First-principles data

GGA-PBE predicts that HfTi [Cm] has a DOS near EF (about ±0.2 eV) of 1.023 states/eV per atom.
AM05 gives 2H-Ag (+1.5% biaxial (0001) strain at constant perpendicular cell length) a DOS near EF (about ±0.2 eV) of 0.298 states/eV per atom and an average Fermi velocity of 13.05 10⁵ m/s.
optB88-vdW predicts that NbCrAlC [P6̄m2] has a DOS near EF (about ±0.2 eV) of 0.696 states/eV per atom.
GGA-PBEsol gives CoNiGeSi [Pmm2] (-3% biaxial strain parallel to (100)) (remark: doubtful: the average over energy may be far from the value at the Fermi level itself, and can even change the other way) a DOS near EF (about ±0.2 eV) of 0.563 states/eV per atom.
r²SCAN gives InVTe4 [P-6m2] a DOS near EF (about ±0.2 eV) of 0.607 states/eV per atom, a spin polarisation in the vicinity of the Fermi level of 13.34 % and a maximum local spin moment of 1.884 μB.
DFT-LDA gives HfTiCN [P3m1] a DOS near EF (about ±0.2 eV) of 0.402 states/eV per atom and an average Fermi velocity of 3.994 10⁵ m/s.
GGA-PBEsol gives Ir₃Co₇ [P3m1] (+0.5% biaxial strain parallel to (0001)) a DOS near EF (about ±0.2 eV) of 1.062 states/eV per atom, a spin polarisation in the vicinity of the Fermi level of -19.76 %, a maximum local spin moment of 1.645 μB, a strain energy Es of 1.056 meV/atom and a mean in-plane stress σ∥ (positive = tensile) of 2.946 GPa.
r2SCAN+rVV10 predicts that PtIrGeSi [Pmn2₁] (+1% uniaxial strain parallel to [010]) has a DOS near EF (about ±0.2 eV) of 0.136 states/eV per atom.
GGA-PBEsol gives EuIn2Si2 [P4mm] (on the lattice of CaIn2Si2) (remark: doubtful) a DOS near EF (about ±0.2 eV) of 0.442 states/eV per atom and a spin polarisation in the vicinity of the Fermi level of 52.77 %.
GGA-PBEsol gives LuRu₃B₂ [P6/mmm] (-1.5% biaxial strain parallel to (0001)) a DOS near EF (about ±0.2 eV) of 0.593 states/eV per atom, a strain energy Es of 9.239 meV/atom and a mean in-plane stress σ∥ (positive = tensile) of -7.489 GPa.
DFT-LDA gives VN [Fm3̄m] a DOS near EF (about ±0.2 eV) of 0.797 states/eV per atom and an average Fermi velocity of 4.628 10⁵ m/s.
GGA-PBE predicts that PbCdTe₂ [R3̄m] (+0.75% biaxial strain parallel to (0001)) (remark: doubtful) has a DOS near EF (about ±0.2 eV) of 0.105 states/eV per atom.
PW91 gives regular Heusler Fe₂CoGa a DOS near EF (about ±0.2 eV) of 1.079 states/eV per atom, an average Fermi velocity of 2.942 10⁵ m/s, a spin polarisation in the vicinity of the Fermi level of -63.30 % and a maximum local spin moment of 2.308 μB.
GGA-PBE gives SrCo₂P₂ [I4/mmm] (+1.6% axial strain along [001] at fixed cross-section) a DOS near EF (about ±0.2 eV) of 0.710 states/eV per atom, a spin polarisation in the vicinity of the Fermi level of 33.08 % and a maximum local spin moment of 0.326 μB.
GGA-PBE predicts that Cd₂TeS [P4/mmm] (remark: doubtful) has a DOS near EF (about ±0.2 eV) of 0.220 states/eV per atom.
WC gives Ta₃Sn [Pm3̄n] a DOS near EF (about ±0.2 eV) of 1.127 states/eV per atom.
r2SCAN+rVV10 predicts that romarchite (SnO) (-1% biaxial strain parallel to (001)) has a DOS near EF (about ±0.2 eV) of 0.041 states/eV per atom.
GGA-PBE predicts that TiMoSi [P3m1] has a DOS near EF (about ±0.2 eV) of 0.623 states/eV per atom and an average Fermi velocity of 3.126 10⁵ m/s.
LDA (VWN) predicts that YScAuGa [F-43m] has a DOS near EF (about ±0.2 eV) of 0.805 states/eV per atom and an average Fermi velocity of 3.258 10⁵ m/s.
GGA-PBEsol predicts that MnRu₃ [R3̄m] (remark: not the ground state) has a DOS near EF (about ±0.2 eV) of 1.840 states/eV per atom, an average Fermi velocity of 2.702 10⁵ m/s, a spin polarisation in the vicinity of the Fermi level of 14.73 % and a maximum local spin moment of 3.076 μB.
r²SCAN gives CeAg₂Ge₂ [I4/mmm] (at the lattice parameters of CeNi₂Ge₂) (remark: doubtful) a DOS near EF (about ±0.2 eV) of 0.845 states/eV per atom.
DFT-LDA predicts that ZrSnSe₄ [P2/m] has a DOS near EF (about ±0.2 eV) of 0.275 states/eV per atom.
GGA-PBE predicts that CrMnSe₂ [Imm2] has a DOS near EF (about ±0.2 eV) of 0.529 states/eV per atom, a spin polarisation in the vicinity of the Fermi level of 30.23 % and a maximum local spin moment of 3.877 μB.
DFT-LDA gives Mn₂TlP₃ [P6̄m2] (P = 9 GPa) a DOS near EF (about ±0.2 eV) of 0.675 states/eV per atom, a spin polarisation in the vicinity of the Fermi level of 47.13 % and a maximum local spin moment of 1.168 μB.